{"compound": "LiYF4", "space_group": "R-3m", "method": "PET-MAD-S 1.6 (machine-learned potential)", "lowest optical phonon at the zone centre (negative if imaginary) [cm⁻¹]": -180.6}